First-principles data

tetragonal AlCuO2 [No. 99], on the lattice of CuGaO2 by PBE+D3(BJ) -> near-Fermi-level density of states (DOS, window half-width ≈ 0.2 eV) 0.333 states/eV per atom, average band velocity magnitude at EF 4.918 10⁵ m/s